Simulation summary

Task: estimate the DFT-r2SCAN result for a defect pair of aluminum incorporated on the yttrium sublattice and a hydrogen interstitial defect in C-type Y2O3 (net charge +1, at the Y lattice position having 6 O atoms 2.25 to 2.33 Å away) (remark: such values missed their lab check, which had only other elements).
Answer: initial-state Y 3d binding-energy shift from the perfect crystal (one atom 3.4 Å from the defect's centre) 0.42 eV, initial-state Y 3d binding-energy shift from the perfect crystal (mean over 2 atoms 3.6 Å from the defect's centre, the lower in value of 2 sorts there) 0.29 eV, initial-state Y 3d binding-energy shift from the perfect crystal (one atom 3.6 Å from the defect's centre, the higher in value of 2 sorts there) 0.37 eV, initial-state Y 3d binding-energy shift from the perfect crystal (one atom 3.9 Å from the defect's centre) 0.57 eV, initial-state Y 3d binding-energy shift from the perfect crystal (one atom 4.0 Å from the defect's centre) 0.55 eV and initial-state Y 3d binding-energy shift from the perfect crystal (one atom 4.1 Å from the defect's centre, the lower in value of 2 sorts there) 0.30 eV